First-principles data

With r2SCAN+rVV10, we obtain for O vacancy near the amorphous HfO2/amorphous SiO2 interface (model 2) (0.3 Å into the amorphous HfO2 from interface 1, total charge 0, reaction: the O vacancy + H2 → 2 H on its cations) (remark: one path at one site in one model; the H2 is bound to the site; may include a change elsewhere in the stack; a doubtful saddle; no saddle lies above both ends; not checked against measurements) an E_a,rev of 1.30 eV.